Simulation summary

Crystal	Symmetry	System	Method	Result
Cd3Zn2Se4Te	Cm	at 6 GPa	r2SCAN	V/N 25.0 Å³ per atom
KClF$_6$	R-3	+0.75% strain applied along the [11-20] axis	HSE06	computed E$_{gap}$ 4.44 eV
SrMgO$_2$	P4/mmm	-	MS-B86bl	V/N 14.4 Å³ per atom
MgYFe4	F-43m	-	PET-OMat-S (machine-learned potential)	longitudinal wave velocity of the polycrystalline aggregate 4.789 km/s; aggregate shear-wave velocity V$_S$ 2.910 km/s; Debye characteristic temperature from elastic data 390.0 K